First-principles data

formula, symmetry, case, functional, remark, result
amorphous InGaZnO4 with 6.9 OH per nm², -, "etch step *Ga + *OH + HBr(g) → *Ga-Br + H2O(g) (HBr turning OH into H2O, with its Br going to Ga), 1.16 nm² cell", HSE06-D3(BJ)//r²SCAN+rVV10, "not checked against measurements; no saddle was found; one patch of a glass that a learned potential made; the barrier from the intact adsorbed state is unknown; the surface is metastable, as it has a lower form", "overall activation energy with desorption included, taken as the largest climb from any state to a later one 0.67 eV"
"bare NiSi(010), in the setting Pnma, whose b is the shortest axis", -, "C atom (in C3H9Si; bonded to 3 H and Si; one of 3 alike) of reacted SiMe3F (split into C3H9Si (on Si) and F (on Si)), coverage 0.89 per nm²", PBEsol ΔSCF on r²SCAN+rVV10 geometries, "not checked against measurements; the thin slab distorts; the surface is metastable, as it has a lower form; other products may be lower", "core-level C 1s binding-energy shift (relative to C bonded to 3 H and Si in gaseous SiMe3F, after adding the adsorbate-free surface's work function) -1.80 eV"
gaseous SiH2ClBr⁺, -, "doublet, cation of: bromochlorosilane", ωB97X-D3(BJ), -, H–Si–H angle 121 °
free-standing monolayer InSe, -, -, G0W0 from r²SCAN, -, theoretical band gap 3.02 eV
the reactant complex of the gas-phase abstraction Ru(PhEt)(chd) + CH3 → Ru(cyclo[CH2CHCHCHCHCH])(PhEt) + CH4, -, "doublet; PhEt: ethylbenzene, chd: 1,3-cyclohexadiene", r²SCAN-D4//ωB97X-D3(BJ), not checked against measurements, "enthalpy minus the summed enthalpies of the isolated reactants, all at 298 K -3.3 kJ mol⁻¹"
reaction Ti(CH3CH(CH3)O)2(NH2)* → Ti(CH3CH(CH3)O)(NH2)* + CH3CH(CH3)O* on N/Ti-terminated TiN(100), -, -, optB88-vdW//rev-vdW-DF2, the same calculation in rev-vdW-DF2 missed its lab check, activation barrier relative to the adsorbed reactant 1.41 eV
Si(111) with every top Si atom bearing a single F, -, "etch step (*Si)3Si• + FNO(g) → (*Si)3SiF + NO(g) (the dangling bond taking F from FNO), 1.15 nm² cell", HSE06-D3(BJ)//r²SCAN+rVV10, this method missed its lab check on barriers; no saddle was found; semilocal DFT tends to lower or remove radicals' barriers, "overall activation energy with desorption included, taken as the largest climb from any state to a later one 0.10 eV"
fcc gold, -, "diffusion of the Zr(Au)-V(Au) complex, path: the lowest for long-range travel", RPBE, the same calculation in PBEsol missed its lab check, "migration volume ΔV_m = ∂E_m/∂P 2.6 Å^3; lowest slope of migration energy vs. tensile biaxial strain in the (111) plane among hop orientations -22 meV/%; maximum ∂E_m/∂ε_biax over orientations, (111) plane, tensile strain positive -1 meV/%; minimum strain derivative of the migration barrier over orientations, uniaxial stress along [100] (tensile strain positive) -63 meV/%; maximum strain derivative of the migration barrier over orientations, uniaxial stress along [100] (tensile strain positive) 29 meV/%"
amorphous indium gallium zinc oxide with an atomic ratio of In:Ga:Zn = 3:1:2, -, "In atom (bonded to 5 O at 2.10 to 2.20 Å), defect-free, quenched sample 4", r²SCAN with semicore states, "such values missed their lab check, which had only other elements; a learned potential made the glass; the sign means little, as η is near 1", ¹¹⁵In quadrupole coupling C_Q (eQV_zz/h) -173 MHz
monoclinic hafnium dioxide, P21/c, "aluminum replacing hafnium (Al(Hf)), charge -1, no free-carrier scattering, averaged over directions", r²SCAN + T-matrix and Boltzmann transport, this method missed its lab check on dopants that give free carriers; the defect's scattering is probably a little low; the host's anharmonic force constants fit less well than usual, defect concentration for a 10% reduction in lattice thermal conductivity at 300 K 6.3e+19 cm⁻³; defect concentration for a 50% reduction in lattice thermal conductivity at 300 K 9.6e+20 cm⁻³
bare molybdenum(110), -, "reaction GaMe3 → C3H8Ga* + H* (by C-H scission; GaMe3 = trimethylgallium) at a full inhibitor layer of butanethiol (bound by BuSH → C4H9S* + ½ H2; 5.9 per nm²), 1.54 nm² cell, gas at 10 Pa", transition-state theory on optB88-vdW//r²SCAN+rVV10, not checked against measurements; an unconfirmed saddle; assumes that the H is carried off; with estimated vibrations, "log10 of the net turnover frequency in s⁻¹ at 150 °C, neglecting competing reactions -27.8; log10 of the net turnover frequency in s⁻¹ at 250 °C, neglecting competing reactions -22.8; log10 of the net turnover frequency in s⁻¹ at 350 °C, neglecting competing reactions -19.3"
gas-phase dissociative ionization e⁻ + MePO3H2 → CH2P(O)(OH)2⁺ (rearranged) + H + 2 e⁻, -, parent molecule: methylphosphonic acid, CCSD(T)//ωB97X-D3(BJ), not checked against measurements, thermodynamic energy threshold E_thr at 0 K 12.65 eV
gaseous ReMe3, -, name: trimethylrhenium, binary-encounter-Bethe (BEB) theory on Hartree-Fock orbitals with an ωB97M-V threshold, not checked against measurements; Hartree-Fock's electronic state may differ from DFT's, electron-impact total ionization cross section (TICS) at 8 eV 0.231 Å²; electron-impact total ionization cross section (TICS) at 10 eV 0.670 Å²; electron-impact total ionization cross section (TICS) at 12 eV 1.38 Å²; electron-impact total ionization cross section (TICS) at 15 eV 2.95 Å²; electron-impact total ionization cross section (TICS) at 20 eV 6.55 Å²; electron-impact total ionization cross section (TICS) at 30 eV 11.2 Å²
an isolated pair of neutral Fe and Rb atoms, -, "lowest electronic state found, classical scattering by the repulsive part of the potential, Rb striking Fe at rest, by laboratory energy", scalar-relativistic r²SCAN, not checked against measurements, nuclear stopping cross-section ε_n at an incident energy of 253 eV 458 eV Å²; nuclear stopping cross-section ε_n at an incident energy of 759 eV 862 eV Å²; nuclear stopping cross-section ε_n at an incident energy of 2530 eV 1590 eV Å²; nuclear stopping cross-section ε_n at an incident energy of 7591 eV 2410 eV Å²
the reaction TiI* → Ti* + I* on Si-terminated C54-TiSi2(111) precovered with 8.8 Si per nm², -, 1.36 nm² cell, harmonic transition-state theory on rev-vdW-DF2, this method missed its lab check on clean surfaces' barriers; no saddle was found on the path, "log10 of the forward rate constant in s⁻¹ at 200 °C 3.5; log10 of the forward rate constant in s⁻¹ at 300 °C 5.2; log10 of the forward rate constant in s⁻¹ at 400 °C 6.4; log10 of the reverse rate coefficient in s⁻¹ per surface site at 300 °C, for unit coverages of the reacting species 11.8"
gaseous FeOBr2, -, name: dibromooxoiron, CCSD(T)//ωB97X-D3(BJ), not checked against measurements, vertical ionization potential 10.34 eV; adiabatic ionization potential with rearrangement of the cation 9.69 eV; EA (adiabatic) 4.17 eV; E(neutral) − E(anion) at the anion's equilibrium geometry 4.64 eV